Relaxed structures from a DFT study of interstitial O near the interface of SiO2 on Si(110)

They can include metastable forms and reference structures, such as a clean host or a free molecule. Learned potentials proposed many of the starting structures, and made any amorphous part.

A periodic cell (H6O74Si152), relaxed in r2SCAN:
232
Lattice="10.8886 0 0 0 11.5491 0 -0.1241 0.8352 31.0585" pbc="T T T"
Si 7.766 9.929 0.494
Si 1.552 0.323 0.621
Si 1.457 4.063 0.591
Si 7.969 6.159 0.627
Si 1.467 7.898 0.632
Si 7.957 2.165 0.654
Si 2.822 5.976 0.66
Si 6.516 8 0.723
Si 2.76 9.867 0.691
Si 2.913 2.231 0.804
Si 6.558 0.296 0.86
Si 6.746 4.166 0.871
O 8.742 9.501 1.694
Si 0.089 0.309 2.53
Si 9.521 2.174 2.47
Si -0.006 4.118 2.474
Si 9.543 6.091 2.459
Si 0.183 7.892 2.647
Si 4.088 6.059 2.677
Si 4.006 9.891 2.704
Si 5.353 0.261 2.818
Si 4.082 2.229 2.818
Si 5.437 4.143 2.786
Si 5.413 8.018 2.768
Si 9.796 9.841 2.883
Si 8.208 2.196 4.477
Si 1.31 4.13 4.494
Si 8.223 6.059 4.47
Si 1.349 0.285 4.552
Si 6.867 0.262 4.606
Si 6.87 4.135 4.608
Si 2.742 6.003 4.595
Si 1.419 7.918 4.627
Si 6.877 7.992 4.596
Si 2.685 9.895 4.614
Si 2.674 2.221 4.651
Si 8.269 9.907 4.682
Si 9.533 2.197 6.441
Si -0.007 4.13 6.449
Si 9.53 6.054 6.447
Si 0.009 0.282 6.494
Si 5.47 0.273 6.506
Si 4.105 2.206 6.52
Si 5.497 4.113 6.521
Si 4.13 6.024 6.494
Si 0.016 7.958 6.518
Si 5.475 7.97 6.496
Si 4.105 9.897 6.497
Si 9.566 9.896 6.602
Si 1.389 0.276 8.408
Si 6.814 0.272 8.434
Si 2.744 2.203 8.432
Si 8.18 2.192 8.381
Si 1.375 4.123 8.373
Si 6.828 4.115 8.443
Si 2.751 6.038 8.406
Si 8.17 6.05 8.382
Si 1.391 7.961 8.427
Si 6.807 7.969 8.439
Si 2.744 9.893 8.425
Si 8.169 9.892 8.476
Si 9.545 2.19 10.299
Si 0.007 4.123 10.296
Si 4.095 6.042 10.338
Si 9.538 6.05 10.3
Si 0.022 7.966 10.349
Si 0.017 11.815 10.33
Si 5.447 11.819 10.349
Si 4.091 2.197 10.357
Si 5.455 4.119 10.355
Si 5.45 7.97 10.366
Si 4.09 9.892 10.362
Si 9.55 9.889 10.366
Si 8.172 2.188 12.216
Si 1.359 4.127 12.226
Si 2.728 6.045 12.25
Si 8.176 6.049 12.224
Si 2.709 2.194 12.26
Si 6.82 4.119 12.265
Si 1.368 7.969 12.287
Si 6.815 7.978 12.292
Si 2.728 9.894 12.292
Si 8.187 9.89 12.275
Si 1.363 11.81 12.264
Si 6.818 11.806 12.256
Si 9.545 2.184 14.117
Si -0.004 4.116 14.142
Si 9.526 6.054 14.142
Si 4.094 2.176 14.153
Si 5.437 4.105 14.175
Si 4.11 6.059 14.152
Si 0.005 7.969 14.218
Si 5.44 7.988 14.221
Si 4.063 9.898 14.242
Si 9.526 9.884 14.204
Si 0.003 11.809 14.189
Si 5.443 11.815 14.166
Si 8.226 2.192 16.042
Si 1.479 4.095 15.97
Si 8.089 6.047 16.001
Si 2.735 6.054 16.041
Si 2.791 2.155 16.094
Si 6.803 4.088 16.083
Si 8.097 9.899 16.076
Si 1.342 11.84 16.132
Si 6.802 11.847 16.077
Si 1.327 7.958 16.18
Si 6.724 7.983 16.202
Si 2.691 9.891 16.194
Si 9.516 5.934 17.816
Si 9.645 2.318 17.94
Si 0.181 4.183 17.859
Si 4.137 2.176 18.04
Si 5.47 4.107 18.039
Si 4.04 5.979 17.979
Si 10.703 7.95 18.022
Si 9.432 9.944 17.976
Si 5.473 11.79 18.018
Si -0.04 11.81 18.062
Si 5.296 7.931 18.158
Si 4.005 9.97 18.18
O 8.593 2.755 19.139
O 8.604 5.513 19.135
H 3.232 2.18 19.229
O 1.001 4.331 19.297
O 3.088 5.955 19.321
O 6.451 11.695 19.341
O 6.382 4.136 19.423
O 8.538 10.044 19.365
O 0.866 11.601 19.424
O 6.112 7.65 19.583
O 3.141 10.283 19.565
Si 7.972 4.138 19.72
Si 1.902 5.326 20.21
Si 0.287 7.912 20.311
Si 7.443 10.817 20.262
Si 1.775 10.652 20.375
O 1.032 6.55 20.809
O 1.072 9.255 20.776
H 9.849 7.941 20.954
Si 6.088 8.165 21.11
O 6.647 9.686 21.107
O 8.335 4.119 21.269
O 8.128 11.857 21.293
O 2.506 4.49 21.438
O 4.581 8.197 21.729
O 1.956 11.452 21.757
O 6.94 7.179 22.096
O 4.965 3.977 22.327
O 3.117 2.086 22.369
Si 3.372 3.677 22.499
O 6.637 2.022 22.735
Si 8.753 4.606 22.729
Si 7.722 0.833 22.768
O 9.182 6.175 22.801
Si 2.098 0.976 22.954
Si 6.103 3.412 23.348
O 9.992 3.733 23.259
Si 8.067 7.26 23.276
Si 4.365 8.324 23.332
O 0.727 1.694 23.439
O 8.359 8.859 23.439
O 7.006 11.177 23.537
O 9.045 1.283 23.554
O 7.382 4.376 23.585
O 3.119 9.261 23.711
O 4.032 6.85 23.94
Si 10.224 2.294 23.972
O 2.947 4.054 24.024
O 5.734 8.946 23.954
Si 7.149 9.711 24.146
O 2.703 11.771 24.26
H 0.347 9.245 24.64
O 0.775 10.102 24.693
O 5.358 3.26 24.789
O 7.791 6.834 24.834
Si 2.383 10.26 24.757
Si 3.915 3.795 25.305
Si 3.59 6.683 25.496
O 10.123 2.532 25.579
O 1.996 6.964 25.695
O 7.434 9.903 25.722
O 10.263 7.147 25.892
O 9.045 4.875 26.126
O 4.014 5.228 26.058
Si 8.781 6.471 26.068
H 6.19 12.128 26.061
O 3.281 2.686 26.27
O 4.423 7.822 26.27
O 2.937 10.003 26.264
Si 9.454 3.434 26.747
Si 0.762 7.064 26.738
Si 6.598 10.884 26.717
Si 4.046 9.163 27.089
O 5.324 10.097 27.293
O 8.125 2.783 27.421
O 8.101 7.052 27.413
O 1.414 1.336 27.565
Si 2.662 2.338 27.705
O 0.805 5.827 27.749
O 0.908 8.369 27.66
O 10.474 3.596 27.996
O 7.517 11.196 27.992
O 9.926 12.152 28.297
O 2.175 3.7 28.438
O 9.625 9.556 28.472
O 3.747 1.573 28.626
Si 0.774 4.486 28.623
O 3.658 8.604 28.564
O 7.501 4.95 28.746
Si 8.9 10.984 28.737
Si 0.585 12.174 28.747
Si 7.482 3.351 28.798
Si 7.41 6.544 28.777
O 5.854 7.017 28.842
Si 0.288 9.247 28.849
O 5.932 2.926 28.887
O 1.104 10.648 28.916
Si 4.596 7.742 29.572
Si 4.771 2.179 29.71
O 8.315 2.871 30.116
O 8.269 7.057 30.065
O 0.72 1.363 30.186
O 0.534 4.816 30.189
O 3.636 6.689 30.346
O 0.402 8.58 30.323
O 8.635 11.092 30.314
O 5.421 1.006 30.598
H 3.578 10.729 30.609
O 3.962 3.177 30.693
O 5.195 8.761 30.66
H 5.663 5.04 30.797

A periodic cell (H6O74Si152), relaxed in r2SCAN:
232
Lattice="10.8886 0 0 0 11.5491 0 -0.1241 0.8352 31.0585" pbc="T T T"
Si 1.589 3.94 0.592
Si 7.896 6.224 0.587
Si 1.377 7.874 0.639
Si 2.776 5.946 0.654
Si 6.418 8.132 0.688
Si 1.542 0.285 0.775
Si 3.073 2.022 0.813
Si 8.099 2.268 0.769
Si 2.711 9.819 0.783
Si 6.701 4.181 0.913
Si 7.193 0.179 1.36
O 8.37 10.6 1.778
Si 9.508 6.12 2.414
Si 0.089 4.188 2.484
Si 10.814 8.079 2.522
Si 9.603 2.305 2.585
Si 0.116 0.406 2.663
Si 4.086 6.117 2.65
Si 4.038 9.94 2.743
Si 4.176 2.243 2.836
Si 5.435 4.204 2.838
Si 5.43 8.066 2.794
Si 9.558 10.127 2.817
Si 5.454 0.279 2.89
Si 8.202 2.247 4.536
Si 1.353 4.213 4.508
Si 2.684 6.149 4.539
Si 8.233 6.091 4.471
Si 1.286 8.059 4.516
Si 1.392 0.367 4.629
Si 6.875 8.018 4.624
Si 2.68 9.959 4.629
Si 6.856 0.305 4.741
Si 2.721 2.291 4.652
Si 6.868 4.187 4.652
Si 8.235 9.941 4.741
Si 9.539 6.101 6.448
Si 0.009 0.336 6.533
Si 4.103 2.28 6.55
Si 9.538 2.255 6.479
Si 0.009 4.181 6.455
Si 5.462 4.203 6.535
Si 4.077 6.12 6.465
Si 0.014 8.015 6.506
Si 5.468 8.022 6.518
Si 4.091 9.943 6.523
Si 5.439 0.335 6.591
Si 9.572 9.941 6.625
Si 1.385 0.325 8.441
Si 8.161 2.253 8.399
Si 1.367 4.176 8.39
Si 2.74 6.093 8.405
Si 8.173 6.101 8.386
Si 1.381 8.009 8.426
Si 2.734 9.938 8.448
Si 6.805 0.324 8.486
Si 2.731 2.258 8.452
Si 6.808 4.184 8.451
Si 6.807 8.017 8.452
Si 8.162 9.945 8.49
Si 0.002 0.313 10.35
Si 9.529 2.239 10.312
Si -0.005 4.169 10.307
Si 4.087 6.088 10.333
Si 9.528 6.094 10.313
Si 0.009 8.01 10.349
Si 5.436 0.313 10.388
Si 4.084 2.243 10.372
Si 5.446 4.167 10.367
Si 5.446 8.011 10.374
Si 4.083 9.932 10.38
Si 9.54 9.933 10.378
Si 8.159 2.224 12.228
Si 1.349 4.164 12.232
Si 2.716 6.083 12.24
Si 8.166 6.085 12.238
Si 2.699 2.232 12.271
Si 6.811 4.156 12.275
Si 1.355 8.005 12.288
Si 6.807 8.014 12.299
Si 2.714 9.929 12.302
Si 8.177 9.927 12.284
Si 1.352 11.849 12.278
Si 6.808 11.841 12.285
Si 9.534 2.213 14.122
Si -0.016 4.144 14.144
Si 4.101 6.089 14.136
Si 4.083 2.204 14.164
Si 5.424 4.133 14.179
Si 9.513 6.08 14.16
Si -0.008 7.996 14.22
Si 5.428 8.018 14.219
Si 4.05 9.925 14.25
Si 9.519 9.915 14.207
Si -0.006 11.84 14.201
Si 5.43 11.843 14.189
Si 8.211 2.214 16.041
Si 1.467 4.115 15.967
Si 2.721 6.074 16.013
Si 8.072 6.067 16.02
Si 2.78 2.176 16.103
Si 6.784 4.111 16.089
Si 8.092 9.924 16.075
Si 1.334 11.859 16.142
Si 6.791 11.868 16.096
Si 1.312 7.974 16.179
Si 6.719 8.01 16.19
Si 2.676 9.907 16.198
Si 0.161 4.194 17.848
Si 9.493 5.939 17.841
Si 9.633 2.322 17.933
Si 4.026 6.01 17.941
Si 5.446 4.128 18.042
Si 10.691 7.954 18.026
Si 9.428 9.95 17.973
Si 5.456 11.8 18.033
Si 4.124 2.191 18.051
Si 5.295 7.948 18.132
Si -0.046 11.818 18.072
Si 3.991 9.977 18.18
O 8.561 2.747 19.117
H 3.216 2.195 19.237
O 8.619 5.499 19.182
O 3.026 6.045 19.247
O 0.988 4.347 19.28
O 6.367 4.16 19.419
O 8.523 10.042 19.355
O 0.855 11.607 19.438
O 6.418 11.678 19.366
O 6.126 7.636 19.542
O 3.124 10.275 19.566
Si 7.953 4.121 19.728
Si 1.895 5.36 20.164
Si 0.271 7.914 20.314
Si 7.429 10.799 20.264
Si 1.764 10.649 20.382
O 1.018 6.551 20.815
O 1.052 9.256 20.786
H 9.831 7.939 20.952
Si 6.097 8.117 21.078
O 6.653 9.643 21.101
O 8.288 4.026 21.282
O 2.586 4.514 21.332
O 8.123 11.848 21.282
O 4.579 8.138 21.68
O 1.959 11.435 21.77
O 6.946 7.102 22.042
O 3.09 2.104 22.306
O 4.999 3.931 22.298
Si 3.392 3.687 22.423
Si 8.738 4.517 22.733
Si 7.737 0.787 22.776
O 6.628 1.953 22.808
O 9.188 6.08 22.755
Si 2.126 0.978 22.946
Si 8.089 7.178 23.214
O 9.986 3.657 23.26
Si 4.371 8.293 23.282
O 8.406 8.775 23.318
Si 6.086 3.361 23.37
O 0.749 1.645 23.479
O 7.047 11.093 23.498
O 9.064 1.215 23.57
O 7.378 4.31 23.615
O 3.18 9.29 23.689
O 2.925 4.117 23.917
O 3.989 6.848 23.92
O 5.773 8.858 23.866
Si 10.236 2.235 23.998
Si 7.196 9.606 24.042
O 2.82 11.812 24.23
H 0.522 9.298 24.599
O 5.275 3.242 24.783
O 7.83 6.797 24.788
O 0.928 10.133 24.837
Si 2.537 10.311 24.775
Si 3.821 3.816 25.235
Si 3.562 6.699 25.482
O 10.134 2.486 25.603
O 7.478 9.717 25.616
O 1.979 7.026 25.693
H 5.939 11.8 25.79
O 3.946 5.226 26.023
O 10.245 7.102 25.985
O 3.039 2.748 26.136
O 9.035 4.825 26.1
Si 8.762 6.42 26.065
O 3.206 10.103 26.246
O 4.448 7.79 26.264
Si 6.642 10.758 26.543
Si 9.518 3.431 26.767
Si 0.775 7.109 26.777
Si 4.187 9.144 27.108
O 8 6.934 27.395
O 5.576 9.901 27.405
O 8.249 2.787 27.543
O 7.747 11.425 27.479
Si 2.661 2.382 27.65
O 0.898 8.464 27.63
O 1.393 1.396 27.692
O 0.945 5.921 27.842
O 10.602 3.684 27.941
O 3.904 1.611 28.305
O 9.623 9.657 28.444
O 2.292 3.728 28.481
O 9.91 12.249 28.546
Si 0.89 4.532 28.641
O 3.664 8.63 28.554
Si 8.826 11.062 28.594
O 7.282 4.862 28.787
Si 7.309 6.465 28.773
Si 0.275 9.315 28.837
Si 7.585 3.292 28.928
O 5.775 6.995 28.872
Si 0.59 12.229 28.887
O 1.106 10.699 28.972
O 6.19 2.538 29.151
Si 4.9 1.681 29.558
Si 4.489 7.679 29.582
O 5.387 11.698 29.82
O 8.205 6.997 30.03
O 8.035 11.002 29.981
O 8.513 3.041 30.25
O 0.618 4.763 30.217
O 3.446 6.631 30.245
O 0.766 1.391 30.327
O 0.373 8.595 30.286
H 3.472 10.734 30.662
O 4.145 2.422 30.789
O 4.982 8.557 30.826
Si 6.612 11.126 30.757
H 5.576 4.905 30.873

A periodic cell (H6O74Si152), relaxed in r2SCAN:
232
Lattice="10.8886 0 0 0 11.5491 0 -0.1241 0.8352 31.0585" pbc="T T T"
Si 7.736 9.932 0.451
Si 1.459 4.087 0.601
Si 7.99 6.141 0.645
Si 1.442 7.92 0.631
Si 1.615 0.365 0.714
Si 7.964 2.157 0.67
Si 2.813 6.011 0.668
Si 2.762 9.875 0.721
Si 2.944 2.283 0.837
Si 6.54 0.304 0.879
Si 6.757 4.16 0.882
Si 6.557 7.977 0.852
O 9.181 9.882 1.183
Si 9.532 2.182 2.484
Si 0.004 4.127 2.49
Si 9.543 6.084 2.477
Si 0.149 0.358 2.608
Si 0.142 7.909 2.63
Si 4.051 6.047 2.699
Si 4.007 9.894 2.726
Si 9.817 9.906 2.7
Si 5.335 0.28 2.833
Si 4.098 2.262 2.844
Si 5.449 4.166 2.799
Si 5.367 7.989 2.824
Si 8.203 2.202 4.481
Si 1.297 4.137 4.516
Si 8.221 6.062 4.484
Si 8.241 9.905 4.511
Si 1.383 0.318 4.608
Si 6.855 0.27 4.599
Si 6.871 4.144 4.624
Si 2.707 6.018 4.607
Si 1.388 7.941 4.613
Si 6.862 7.983 4.609
Si 2.68 9.904 4.629
Si 2.691 2.253 4.676
Si 9.52 2.2 6.448
Si -0.005 0.285 6.5
Si 5.466 0.276 6.505
Si 4.113 2.219 6.536
Si -0.022 4.131 6.462
Si 5.491 4.129 6.53
Si 4.115 6.036 6.495
Si 9.524 6.059 6.457
Si -0.002 7.97 6.505
Si 5.468 7.976 6.511
Si 4.099 9.901 6.507
Si 9.539 9.901 6.481
Si 1.372 0.273 8.415
Si 6.804 0.271 8.43
Si 2.732 2.201 8.434
Si 8.165 2.194 8.383
Si 1.365 4.123 8.379
Si 6.82 4.123 8.45
Si 2.735 6.045 8.403
Si 8.163 6.055 8.39
Si 1.374 7.969 8.418
Si 6.802 7.974 8.443
Si 2.733 9.896 8.43
Si 8.166 9.896 8.403
Si 9.531 2.189 10.298
Si -0.004 4.121 10.299
Si 4.081 6.044 10.332
Si 9.529 6.049 10.306
Si 0.009 7.967 10.341
Si 9.534 9.888 10.32
Si 0.002 11.813 10.332
Si 5.436 11.814 10.345
Si 4.078 2.193 10.356
Si 5.438 4.119 10.353
Si 5.44 7.97 10.365
Si 4.077 9.89 10.366
Si 8.156 2.183 12.212
Si 1.347 4.121 12.227
Si 2.713 6.042 12.243
Si 8.161 6.043 12.227
Si 8.173 9.885 12.242
Si 2.696 2.187 12.259
Si 6.803 4.114 12.263
Si 1.353 7.966 12.281
Si 6.802 7.973 12.289
Si 2.714 9.888 12.293
Si 1.348 11.804 12.265
Si 6.804 11.799 12.252
Si 9.528 2.175 14.112
Si -0.02 4.106 14.141
Si 9.509 6.043 14.147
Si 4.095 6.051 14.144
Si 4.079 2.165 14.152
Si 5.42 4.095 14.172
Si -0.014 7.96 14.209
Si 5.426 7.979 14.216
Si 4.048 9.888 14.243
Si 9.509 9.876 14.179
Si -0.014 11.8 14.187
Si 5.429 11.805 14.165
Si 8.211 2.179 16.037
Si 1.459 4.08 15.97
Si 2.712 6.041 16.026
Si 8.075 6.032 16.01
Si 2.771 2.14 16.09
Si 6.786 4.075 16.079
Si 8.086 9.887 16.058
Si 1.322 11.825 16.133
Si 6.787 11.833 16.077
Si 1.304 7.945 16.171
Si 6.712 7.972 16.192
Si 2.67 9.876 16.192
Si 9.498 5.911 17.832
Si 9.629 2.299 17.936
Si 0.167 4.164 17.866
Si 4.118 2.159 18.035
Si 5.446 4.092 18.028
Si 4.018 5.966 17.959
Si 10.685 7.932 18.019
Si 9.415 9.924 17.966
Si 5.449 11.77 18.014
Si 5.278 7.914 18.139
Si -0.057 11.791 18.067
Si 3.981 9.95 18.178
O 8.561 2.728 19.123
H 3.214 2.164 19.225
O 8.598 5.482 19.159
O 0.993 4.311 19.303
O 3.064 5.954 19.3
O 8.503 10.013 19.343
O 6.414 11.663 19.345
O 6.357 4.124 19.411
O 0.848 11.585 19.43
O 6.098 7.609 19.555
O 3.12 10.262 19.566
Si 7.944 4.106 19.72
Si 1.894 5.318 20.204
Si 0.269 7.896 20.306
Si 7.413 10.779 20.252
Si 1.757 10.633 20.381
O 1.017 6.536 20.805
O 1.048 9.238 20.78
H 9.828 7.92 20.942
Si 6.068 8.105 21.087
O 6.62 9.634 21.089
O 8.281 4.045 21.274
O 8.11 11.831 21.267
O 2.521 4.501 21.432
O 4.553 8.116 21.699
O 1.941 11.424 21.769
O 6.927 7.103 22.054
O 3.079 2.081 22.337
O 4.963 3.941 22.341
Si 3.364 3.665 22.495
Si 8.734 4.536 22.723
Si 7.72 0.795 22.752
O 6.626 1.977 22.766
O 9.178 6.101 22.76
Si 2.102 0.955 22.959
O 9.982 3.666 23.235
Si 8.076 7.199 23.217
Si 4.351 8.274 23.303
O 8.378 8.8 23.304
Si 6.088 3.37 23.373
O 0.727 1.637 23.485
O 7.008 11.113 23.477
O 9.043 1.224 23.552
O 7.377 4.327 23.608
O 3.143 9.252 23.709
O 5.747 8.873 23.868
Si 10.214 2.245 23.985
O 2.93 4.032 24.02
O 4.007 6.828 23.964
Si 7.167 9.629 24.032
O 2.777 11.776 24.244
H 0.468 9.262 24.659
O 5.327 3.228 24.808
O 7.829 6.838 24.798
Si 2.497 10.275 24.793
O 0.89 10.101 24.855
Si 3.881 3.773 25.313
Si 3.599 6.681 25.533
O 10.094 2.522 25.585
O 7.452 9.752 25.603
O 2.017 7 25.754
H 5.97 11.877 25.786
O 10.278 7.187 25.913
O 9.067 4.9 26.098
O 3.991 5.206 26.067
Si 8.799 6.496 26.057
O 3.214 2.677 26.275
O 4.475 7.791 26.304
O 3.169 10.069 26.264
Si 6.642 10.811 26.534
Si 9.453 3.464 26.74
Si 0.768 7.129 26.777
Si 4.195 9.158 27.126
O 8.126 2.832 27.429
O 8.106 7.055 27.409
O 5.551 9.982 27.39
O 7.769 11.438 27.469
O 1.339 1.395 27.656
Si 2.616 2.372 27.732
O 0.92 8.459 27.668
O 0.785 5.917 27.822
O 10.479 3.652 27.981
O 2.171 3.767 28.433
O 9.627 9.648 28.454
O 3.721 1.622 28.645
Si 0.764 4.538 28.637
O 3.735 8.658 28.601
Si 8.795 11.034 28.617
O 9.866 12.238 28.627
Si 7.487 3.373 28.816
O 7.521 4.973 28.788
Si 7.435 6.568 28.794
O 5.936 2.943 28.902
O 5.883 7.04 28.88
Si 0.277 9.32 28.86
Si 0.561 12.238 28.883
O 1.096 10.714 28.982
Si 4.662 7.802 29.629
Si 4.759 2.218 29.724
O 7.897 10.899 29.931
O 8.314 2.874 30.132
O 8.29 7.09 30.085
O 0.518 4.819 30.212
O 0.787 1.445 30.292
O 0.377 8.619 30.321
O 3.685 6.762 30.398
O 5.383 1.046 30.633
H 3.578 10.732 30.637
O 3.962 3.236 30.698
O 5.3 8.813 30.707
H 5.677 5.037 30.808

A periodic cell (H6O74Si152), relaxed in HSE06:
232
Lattice="10.8886 0 0 0 11.5491 0 -0.1241 0.8352 31.0585" pbc="T T T"
O 7.717 11.09 0.525
Si 1.529 0.322 0.643
Si 7.869 2.349 0.645
Si 1.493 4.125 0.572
Si 2.894 6.045 0.706
Si 7.973 6.134 0.665
Si 1.491 7.895 0.665
Si 2.75 9.876 0.741
Si 6.473 0.514 0.835
Si 2.883 2.253 0.784
Si 8.345 9.633 0.78
Si 6.642 4.271 0.886
Si 6.675 8.034 0.912
Si 9.474 2.207 2.433
Si 0.01 0.301 2.495
Si 0.011 4.116 2.464
Si 9.525 6.046 2.479
Si 0.079 7.902 2.58
Si 4.074 6.035 2.738
Si 9.659 9.833 2.673
Si 3.999 9.871 2.73
Si 5.333 0.241 2.813
Si 4.06 2.213 2.796
Si 5.408 4.128 2.829
Si 5.386 7.984 2.824
Si 1.294 0.288 4.511
Si 8.196 2.197 4.465
Si 1.288 4.124 4.492
Si 8.199 6.045 4.482
Si 6.842 0.264 4.588
Si 2.642 2.209 4.624
Si 6.854 4.12 4.627
Si 2.675 6.024 4.599
Si 1.34 7.938 4.568
Si 6.845 7.969 4.63
Si 2.637 9.897 4.605
Si 8.211 9.887 4.551
Si 9.509 2.192 6.431
Si 10.857 4.122 6.442
Si 9.509 6.048 6.445
Si -0.024 0.274 6.463
Si 5.444 0.269 6.487
Si 4.073 2.196 6.494
Si 5.45 4.114 6.512
Si 4.083 6.031 6.486
Si -0.023 7.965 6.484
Si 5.433 7.97 6.512
Si 4.066 9.899 6.486
Si 9.518 9.895 6.496
Si 1.356 0.272 8.382
Si 6.785 0.271 8.414
Si 2.715 2.197 8.408
Si 8.147 2.194 8.364
Si 1.351 4.12 8.363
Si 6.793 4.118 8.427
Si 2.716 6.043 8.398
Si 8.14 6.05 8.37
Si 1.358 7.969 8.397
Si 6.78 7.973 8.435
Si 2.717 9.896 8.416
Si 8.143 9.895 8.406
Si 4.066 2.197 10.332
Si 9.516 2.194 10.28
Si -0.018 4.125 10.282
Si 5.426 4.123 10.338
Si 4.07 6.049 10.323
Si 9.513 6.053 10.283
Si -0.006 7.972 10.32
Si 4.067 9.896 10.35
Si 9.52 9.893 10.313
Si -0.012 11.819 10.304
Si 5.425 11.82 10.332
Si 5.428 7.974 10.361
Si 2.686 2.198 12.233
Si 8.15 2.195 12.2
Si 1.338 4.132 12.209
Si 6.798 4.126 12.243
Si 2.705 6.054 12.233
Si 8.155 6.055 12.208
Si 8.167 9.896 12.237
Si 1.339 11.814 12.236
Si 6.799 11.81 12.237
Si 1.344 7.977 12.259
Si 6.796 7.984 12.283
Si 2.707 9.899 12.276
Si 4.078 2.183 14.121
Si 9.529 2.193 14.098
Si -0.02 4.125 14.128
Si 5.416 4.114 14.148
Si 4.091 6.072 14.132
Si 9.509 6.063 14.124
Si 5.426 11.822 14.148
Si -0.012 7.978 14.192
Si 5.426 7.996 14.214
Si 4.046 9.904 14.226
Si 9.507 9.892 14.171
Si -0.016 11.816 14.162
Si 8.215 2.203 16.025
Si 1.47 4.107 15.951
Si 6.793 4.097 16.045
Si 2.722 6.069 16.023
Si 8.077 6.056 15.984
Si 8.083 9.908 16.05
Si 2.78 2.164 16.061
Si 1.332 11.85 16.098
Si 6.79 11.857 16.058
Si 1.306 7.97 16.157
Si 6.71 7.992 16.198
Si 2.676 9.901 16.175
Si 0.182 4.198 17.849
Si 9.506 5.939 17.8
Si 9.642 2.336 17.921
Si 4.133 2.184 18.001
Si 5.467 4.111 17.996
Si 4.039 5.985 17.956
Si 10.678 7.965 17.999
Si 9.421 9.969 17.952
Si -0.044 11.828 18.027
Si 5.467 11.799 18.004
Si 5.281 7.944 18.165
Si 3.99 9.985 18.165
O 8.612 2.766 19.137
O 8.601 5.511 19.118
H 3.229 2.201 19.187
O 1.002 4.344 19.285
O 3.099 5.937 19.301
O 8.542 10.102 19.345
O 6.436 11.706 19.332
O 6.384 4.128 19.371
O 0.861 11.621 19.385
O 3.128 10.309 19.546
O 6.067 7.67 19.604
Si 7.964 4.14 19.704
Si 1.908 5.336 20.196
Si 0.285 7.928 20.282
Si 1.759 10.676 20.348
Si 7.439 10.845 20.256
O 1.058 9.277 20.732
O 1.047 6.575 20.768
H 9.855 7.943 20.94
Si 6.109 8.186 21.129
O 6.669 9.7 21.094
O 8.28 4.133 21.262
O 8.095 11.871 21.315
O 2.507 4.526 21.442
O 1.914 11.473 21.734
O 4.639 8.235 21.817
O 6.983 7.208 22.098
O 3.056 2.11 22.341
O 4.949 3.949 22.345
Si 3.351 3.688 22.503
Si 8.712 4.592 22.727
Si 7.71 0.815 22.806
O 6.618 1.994 22.785
O 9.177 6.149 22.802
Si 2.063 0.987 22.938
O 9.947 3.708 23.244
Si 8.107 7.271 23.281
Si 6.075 3.386 23.377
Si 4.47 8.339 23.424
O 8.428 8.863 23.433
O 0.703 1.693 23.466
O 9.037 1.262 23.579
O 7.349 4.363 23.595
O 7.031 11.157 23.603
O 3.228 9.277 23.799
Si 10.198 2.292 23.989
O 2.94 4.06 24.031
O 4.149 6.863 24.02
O 5.845 8.916 24.069
Si 7.256 9.702 24.216
O 2.711 11.789 24.222
H 0.4 9.242 24.71
O 0.831 10.095 24.665
O 5.32 3.216 24.81
O 7.855 6.865 24.849
Si 2.429 10.293 24.772
Si 3.883 3.767 25.323
Si 3.609 6.649 25.533
O 10.084 2.559 25.592
O 1.991 6.804 25.586
O 7.672 9.885 25.763
O 10.308 7.21 25.946
O 4.042 5.191 26.084
Si 8.83 6.519 26.099
O 9.086 4.924 26.151
O 3.184 2.667 26.262
O 2.95 10.093 26.295
O 4.287 7.81 26.413
H 6.86 12.174 26.557
Si 0.843 7.008 26.699
Si 9.431 3.469 26.762
Si 6.881 10.751 26.893
O 5.394 10.182 26.98
Si 4.092 9.266 27.087
O 8.086 2.846 27.427
O 8.136 7.075 27.443
O 1.29 1.31 27.597
O 1.271 8.267 27.612
Si 2.565 2.295 27.694
O 0.781 5.787 27.721
O 10.422 3.592 28.037
O 9.927 9.27 28.307
O 7.584 10.524 28.337
O 2.117 3.661 28.434
O 9.855 11.867 28.507
O 3.674 1.553 28.61
Si 0.741 4.475 28.629
O 7.314 5.005 28.7
O 3.874 8.941 28.661
Si 7.402 3.412 28.785
Si 7.409 6.596 28.797
Si 0.577 9.118 28.782
Si 0.549 12.064 28.793
O 5.883 2.885 28.865
O 5.917 7.213 28.884
Si 9.072 10.497 28.911
O 1.229 10.595 28.903
Si 4.69 2.191 29.683
Si 4.762 8.032 29.668
O 8.244 3.017 30.121
O 8.289 7.001 30.11
O 0.701 1.284 30.208
O 0.551 4.857 30.187
O 0.661 8.452 30.249
O 3.777 7.012 30.453
O 9.129 10.241 30.506
O 3.885 3.224 30.633
O 5.303 1.066 30.657
O 5.5 9.02 30.708
H 3.571 10.717 30.664
H 5.553 5.141 30.819
